Calculated properties

When rhombohedral Fe3Ti2Ge2 (No. 160) is calculated with r²SCAN, the PDOS(E_F) of titanium 3d orbitals per eV per atom of Ti is 0.12, the PDOS(E_F) of iron 3d orbitals per eV per atom of Fe is 0.38, the PDOS(E_F) of germanium 4s orbitals per eV per atom of Ge is 0.007 and the PDOS(E_F) of germanium 4p orbitals per eV per atom of Ge is 0.038. When NiAl2S4 (P4122) is calculated with r²SCAN, the avg. Bader vol. (Ni) is 10.2 Å³, the avg. Bader vol. (Al) is 5.0 Å³ and the avg. Bader vol. (S) is 25.5 Å³. When monoclinic BiLaS3 (No. 11) is calculated with r2SCAN+rVV10, the stiffness coefficient c46 is -1.1 GPa. When Mg2ZnF6 (P-3m1) is calculated with r2SCAN shifted to the HSE06 gap, the long-wavelength refractive index is 1.41, the electronic part of the relative permittivity (ε_el) is 1.99, the RI at 589 nm is 1.42, the long-wavelength birefringence is 0.022, the birefringence at 589 nm is 0.022 and the constringence is 110. We ran HSE06 on TiI2Cl (Cmcm) and found that its maximum absolute site-projected moment within Ti spheres is 0.77 μB. We ran r²SCAN on monoclinic Sn4GaMg (No. 14) and found that its avg. Bader vol. (Mg) is 8.0 Å³, its avg. Bader vol. (Ga) is 22.8 Å³ and its avg. Bader vol. (Sn) is 30.2 Å³. We ran r2SCAN+rVV10 shifted to the HSE06 gap on orthorhombic TaIBr3 (No. 71) and found that its refractive index along the a axis at 589 nm is 2.78, its n_b(589 nm) is 2.76 and its refractive index at 589 nm for light polarized along c is 2.41. When monoclinic Zn3Au2Y2 (No. 12) is calculated with r²SCAN, the interband part of Im ε(ω) at a photon energy of 0.5 eV is 97, the interband part of Im ε(ω) at a photon energy of 0.75 eV is 65, the interband part of Im ε(ω) at a photon energy of 1 eV is 44, the interband part of Im ε(ω) at a photon energy of 1.25 eV is 33, the interband part of Im ε(ω) at a photon energy of 1.5 eV is 23 and the interband part of Im ε(ω) at a photon energy of 2 eV is 14.